Simulation summary

At the GGA-PBE level, the neutral Al_In defect in ordered InGa0.5Al0.5O3 in P-6m2 (30-atom cell, chemical potentials of the pure elements) (remark: doubtful: it includes the strain energy of another functional's geometry) shows a formation energy of -3.6 eV.